Simulation summary

[r2SCAN] InGaSb2 in P3m1: mass density = 5.545 g/cm^3, avg. NN distance rNN = 2.710 Å, lattice constant a = 4.472 Å, cell length c = 7.401 Å, Ga-site bond length averaged over the 4 nearest neighbours = 2.704 Å
[PBE] BaSr2Ta3O9 in Cmmm: mass density = 8.130 g/cm^3, avg. NN distance rNN = 2.203 Å, lattice constant a = 5.779 Å, b lattice parameter = 17.31 Å, cell length c = 4.081 Å, Ta-site bond length averaged over the 6 nearest neighbours = 2.041 Å